PdRuScY in #216; r2SCAN meta-GGA; imaginary part of the interband dielectric function at 0.5 eV 89; imaginary part of the interband dielectric function at 0.75 eV 54; imaginary part of the interband dielectric function at 1 eV 40; imaginary part of the interband dielectric function at 1.25 eV 26; imaginary part of the interband dielectric function at 1.5 eV 19; imaginary part of the interband dielectric function at 2 eV 11
GaInAu3Sb in #11; r2SCAN meta-GGA; imaginary part of the interband dielectric function at 0.5 eV 156; imaginary part of the interband dielectric function at 0.75 eV 91; imaginary part of the interband dielectric function at 1 eV 61; imaginary part of the interband dielectric function at 1.25 eV 48; imaginary part of the interband dielectric function at 1.5 eV 38; imaginary part of the interband dielectric function at 2 eV 21
Co3GeSi2 in P6/mmm; r2SCAN meta-GGA; imaginary part of the interband dielectric function at 3 eV 8.0; imaginary part of the interband dielectric function at 5 eV 10
Ca2Zn6Ge3 in P-62m; r2SCAN meta-GGA; imaginary part of the interband dielectric function at 0.5 eV 10; imaginary part of the interband dielectric function at 0.75 eV 14; imaginary part of the interband dielectric function at 1 eV 23; imaginary part of the interband dielectric function at 1.25 eV 15; imaginary part of the interband dielectric function at 1.5 eV 15; imaginary part of the interband dielectric function at 2 eV 19
Sn2MgScLa in #119; r2SCAN meta-GGA; imaginary part of the interband dielectric function at 3 eV 12; imaginary part of the interband dielectric function at 5 eV 7.9
InAgScY in #216; r2SCAN meta-GGA; imaginary part of the interband dielectric function at 0.5 eV 62; imaginary part of the interband dielectric function at 0.75 eV 36; imaginary part of the interband dielectric function at 1 eV 20; imaginary part of the interband dielectric function at 1.25 eV 18; imaginary part of the interband dielectric function at 1.5 eV 23; imaginary part of the interband dielectric function at 2 eV 13
AlAu2Mg2 in #127; r2SCAN meta-GGA; imaginary part of the interband dielectric function at 0.5 eV 126; imaginary part of the interband dielectric function at 0.75 eV 62; imaginary part of the interband dielectric function at 1 eV 43; imaginary part of the interband dielectric function at 1.25 eV 26; imaginary part of the interband dielectric function at 1.5 eV 16; imaginary part of the interband dielectric function at 2 eV 10
Ni2Mg4La in #136; r2SCAN meta-GGA; imaginary part of the interband dielectric function at 3 eV 8.8; imaginary part of the interband dielectric function at 5 eV 3.3
CuPtIrMg3Y3 in #174; r2SCAN meta-GGA; imaginary part of the interband dielectric function at 3 eV 10; imaginary part of the interband dielectric function at 5 eV 4.7
Ru3ZrHf2 in #164; r2SCAN meta-GGA; imaginary part of the interband dielectric function at 0.5 eV 22; imaginary part of the interband dielectric function at 0.75 eV 37; imaginary part of the interband dielectric function at 1 eV 26; imaginary part of the interband dielectric function at 1.25 eV 23; imaginary part of the interband dielectric function at 1.5 eV 22; imaginary part of the interband dielectric function at 2 eV 23
Co2NdGe2 in #139; r2SCAN meta-GGA; imaginary part of the interband dielectric function at 0.5 eV 53; imaginary part of the interband dielectric function at 0.75 eV 29; imaginary part of the interband dielectric function at 1 eV 21; imaginary part of the interband dielectric function at 1.25 eV 17; imaginary part of the interband dielectric function at 1.5 eV 14; imaginary part of the interband dielectric function at 2 eV 13
ordered Ba0.5Ca0.5IrN in #115; r2SCAN meta-GGA; imaginary part of the interband dielectric function at 3 eV 8.5; imaginary part of the interband dielectric function at 5 eV 3.3
Sr3Si4 in Immm; r2SCAN meta-GGA; imaginary part of the interband dielectric function at 0.5 eV 24; imaginary part of the interband dielectric function at 0.75 eV 21; imaginary part of the interband dielectric function at 1 eV 20; imaginary part of the interband dielectric function at 1.25 eV 11; imaginary part of the interband dielectric function at 1.5 eV 7.7; imaginary part of the interband dielectric function at 2 eV 5.4
Al9FeSr in #194; r2SCAN meta-GGA; imaginary part of the interband dielectric function at 3 eV 22; imaginary part of the interband dielectric function at 5 eV 5.9
Ni4HfSc2Ge2Si2 in #71; r2SCAN meta-GGA; imaginary part of the interband dielectric function at 0.5 eV 34; imaginary part of the interband dielectric function at 0.75 eV 22; imaginary part of the interband dielectric function at 1 eV 28; imaginary part of the interband dielectric function at 1.25 eV 27; imaginary part of the interband dielectric function at 1.5 eV 24; imaginary part of the interband dielectric function at 2 eV 18
NiLa2Si in #38; r2SCAN meta-GGA; imaginary part of the interband dielectric function at 0.5 eV 56; imaginary part of the interband dielectric function at 0.75 eV 48; imaginary part of the interband dielectric function at 1 eV 33; imaginary part of the interband dielectric function at 1.25 eV 28; imaginary part of the interband dielectric function at 1.5 eV 26; imaginary part of the interband dielectric function at 2 eV 25